Simulation summary

clean rutile TiO$_{2}$(110) surface after O → 2 Br exchange at 5.2 O sites per nm², 1.15 nm² supercell
functional: r2SCAN+rVV10
remark: a rebuilt layer, which a real surface needn't reach; sensitive to the slab's thickness
Q$_{Bader}$ (mean, after modification) of surface Ti bonded to 1 added Br: 2.29 e
mean d(Ti–O) of intact back bonds, post-modification, surface Ti with 1 added Br: 1.931 Å